Calculated properties

| Formula | Case | Theory | Remark | C_Q (e²qQ/h) of ¹¹⁵In [MHz] | Quadrupolar asymmetry parameter ηQ |
|---|---|---|---|---|---|
| amorphous InGaZnO4 of low density (4.75 g/cm³) | In atom (bonded to 6 O; 2.80 Å from the defect) at interstitial H (charge -1; as a hydroxyl; nearest metals In at 2.5 Å, Zn at 2.5 Å, In at 2.8 Å, Ga at 2.9 Å and In at 3.0 Å) | DFT-r2SCAN | such values missed their lab check, which had only other elements; a learned potential made the glass; metals trap two of the electrons, and in HSE06 such forms are almost never as stable as charge +1 | -112 | 0.82 |